Calculated properties

surface reaction CH3CH(CH3)CH(CH3)CH3_ads → CH3CH(CH3)C(CH3)CH3_ads + H_ads on single-crystal Ru(10-11) by rev-vdW-DF2 (remark: this method missed its lab check) → activation barrier from the adsorbed reactant 0.77 eV, energy of the transition state relative to the gas-phase reactant 0.01 eV
surface reaction cyclo[CCH(O)CHCHCH](a) → CCHCHCHCHO(a) on the Rh(211) facet by optB88-vdW//rev-vdW-DF2 (remark: the same calculation in rev-vdW-DF2 missed its lab check) → activation barrier from the adsorbed reactant 0.84 eV
scission of surface-bound Ir(CH2CCH2)(CO)3 into surface-bound Ir(CO)3 and CH2CCH2 on Ir(211) by optB88-vdW//rev-vdW-DF2 (remark: the same calculation in rev-vdW-DF2 missed its lab check) → activation barrier from the adsorbed reactant 0.37 eV
dissociation of adsorbed MoOI3 into MoOI2* and I* on Si-terminated t-MoSi2(112) (tetragonal) by rev-vdW-DF2 (remark: this method missed its lab check; the saddle has no imaginary mode on a rigid slab; the barrier may be too low, as DFT didn't follow the whole path) → activation barrier from the adsorbed reactant 0.32 eV